DFT results

## RuFe<sub>2</sub>Ge<sub>7</sub> (I4/mmm), (112) slab
DFT-r2SCAN results
electron work function: 4.5 eV

## VNb<sub>2</sub>TeSe<sub>8</sub> (P2<sub>1</sub>/m)
r2SCAN+D4 results
density: 6.17 g/cc
energy above the lowest-energy combination of other phases: 60 meV per atom
DOS at the Fermi level: 0.22 per eV per atom

## InMo3N5 (C2/m)
DFT-r2SCAN results
total magnetic moment per atom: 0.0 μ_B/atom

## CuCF6 (I4/mcm)
r2SCAN+rVV10 results
total magnetic moment per atom: 0.0 μ_B/atom